{"compound": "wurtzite Ga0.75Sc0.25N with 2.08% La on the cation sublattice", "system": "stress-free, one Ga35Sc12LaN48 SQS, most favourable unconstrained ferroelectric reversal path identified in a cell of 48 f.u.", "method": "r2SCAN meta-GGA", "remark": "not checked against measurements", "ferroelectric switching barrier [meV per formula unit]": 90.8}
{"compound": "polar orthorhombic (Pca21) HfO2 with Ta on 6.25% of the cation sites and N on 3.12% of the anion sites", "system": "stress-free cell, one SQS of composition Hf30Ta2O62N2, uniform +P to -P reversal, polar ↔ spacer layers", "method": "DFT (PBEsol)", "remark": "not checked against measurements", "ferroelectric switching barrier [meV per formula unit]": 84.0, "relative energy of the reversed state (initial state = 0, dopants not redistributed) [meV per formula unit]": 10.1, "half the switched polarization along c [μC/cm²]": 55.3}
{"compound": "wurtzite AlN co-doped with Mg (16.7% of cation sites) and Ti (16.7% of cation sites)", "system": "zero pressure, single Al32Mg8Ti8N48 SQS realization, uniform (no nucleation or domain walls) switching through the layered hexagonal structure", "method": "DFT (PBEsol)", "remark": "not checked against measurements", "ferroelectric switching barrier [meV per formula unit]": 68.8, "relative energy of the reversed state (initial state = 0, dopants not redistributed) [meV per formula unit]": -1.4, "half the switched polarization along c [μC/cm²]": 123.2}
{"compound": "polar orthorhombic (Pca21) ZrO2", "system": "(111) film at -2% biaxial strain, lowest unconstrained path found for polarization reversal in 32 formula units", "method": "r2SCAN+rVV10", "remark": "not checked against measurements", "ferroelectric switching barrier [meV per formula unit]": 24.1}